DFT results

| Compound | Space group | System | Functional | Remark | Result |
|---|---|---|---|---|---|
| Ba$_2$N$_4$SbV | P4mm, No. 99 | - | MS2 | doubtful: it includes the strain energy of another functional's geometry | formation energy from the elements -0.5 eV atom⁻¹ |
| strontium nitride chloride | R$\bar{3}$m, No. 166 | - | r²SCAN | doubtful | hole effective mass (harmonic mean over directions) 2.717 m_0 |
| AuCCoLa$_2$ | P4/mmm, No. 123 | - | optB88-vdW | doubtful: the average over energy may be far from the value at the Fermi level itself, and can even change the other way | electronic DOS in a window of about ±0.2 eV centered on the Fermi energy 0.585 states/eV per atom |
| Cd$_2$PbSe$_4$Zn | P1, No. 1 | - | PBEsol | - | atomic volume 27 Å³/atom |
| GaGeRh$_2$Y | P4/nmm, No. 129 | - | PBEsol | - | D$_{calc}$ 8.428 g/cm^3; mean nearest-neighbour (NN) spacing 2.571 Å; cell length a 4.081 Å; cell parameter along the c axis 10.34 Å; average distance from the Ge site to its 5 nearest neighbors 2.435 Å |
| alpha-MoB2 | P6/mmm | +0.5% uniaxial strain along [1-100] | PBEsol | - | electronic DOS in a window of about ±0.2 eV centered on the Fermi energy 0.485 states/eV per atom; mean Fermi velocity ⟨v$_F$⟩ 6.542 10⁵ m/s; strain energy per atom 0.295 meV atom⁻¹; uniaxial stress σ (positive in tension) 2.382 GPa |
| MoNi$_2$ | P6/mmm, No. 191 | - | HSE06 | - | electronic DOS in a window of about ±0.2 eV centered on the Fermi energy 0.511 states/eV per atom; mean Fermi velocity ⟨v$_F$⟩ 6.941 10⁵ m/s |
| CaI$_3$In | P2$_1$/m, No. 11 | - | r2SCAN+rVV10 | - | hole effective mass (harmonic mean over directions) 0.706 m_0; ΔE relative to R3m -64.13 meV atom⁻¹ |